Q: What does HSE06 give for a random alloy of Cu0.35Ag0.65GaTe2 in I-42d?
A: The calculated band gap with SOC is 1.07 eV and the calculated E_g bowing factor is 0.21 eV.

Q: What does HSE06 give for a random alloy of CdSe0.932O0.068 in P63mc?
A: The calculated band gap with SOC is 1.23 eV.

Task: estimate the HSE06 result for a substitutionally disordered alloy of Ga0.867B0.133N in P6_3mc, #186.
Answer: calculated band gap with SOC 3.22 eV

Task: estimate the HSE06 result for a substitutionally disordered alloy of Sc2S1.9Se1.1 in Fddd, #70.
Answer: calculated band gap with SOC 1.63 eV, calculated E_g (direct) 1.75 eV, calculated E_g bowing factor 0.32 eV and SOC-corrected bandgap bowing parameter 0.38 eV

Q: What does r2SCAN give for IrO3 in R-3c?
A: The calculated band gap with SOC is 0.00 eV.

Q: What does HSE06 give for a random alloy of Sr3Si0.25Ge0.75O in Pnma?
A: The calculated band gap with SOC is 0.67 eV and the calculated E_g bowing factor is 0.07 eV.

Task: estimate the HSE06 result for a substitutionally disordered alloy of SrSi0.5Ge0.5O3 in C2/c, #15.
Answer: calculated band gap with SOC 5.63 eV, calculated E_g (direct) 5.75 eV and calculated E_g bowing factor 0.88 eV

Q: What does HSE06 give for a substitutionally disordered alloy of Ca0.35Sr0.65MoO4 in I4_1/a, #88?
A: The calculated band gap with SOC is 5.10 eV and the calculated E_g bowing factor is 0.08 eV.